Calculated properties

[transition-state theory on rev-vdW-DF2//r2SCAN+rVV10 (no better than guessing on published processes)] W(110) (clean) vs. a-SiO2 (4.1 OH nm⁻²), initial uptake of (cyclopentadienyl)tris(dimethylamido)hafnium after the inhibitor hexafluoroacetylacetone (enol) (100 Pa; a layer with a one-molecule gap in each cell wherever it stays), precursor at 10 Pa (remark: this method missed its lab check on sticking probabilities; first steps on ideal surfaces, not a film's selectivity; one patch of a glass that a learned potential made; the slab has a lower form; this approach missed its lab check on selectivity; uptake on W(110) may be too high): orders of magnitude by which uptake on W(110) is faster than on SiO2 at 150 °C = 0.0, orders of magnitude by which uptake on W(110) is faster than on SiO2 at 250 °C = 0.0, orders of magnitude by which uptake on W(110) is faster than on SiO2 at 350 °C = -0.4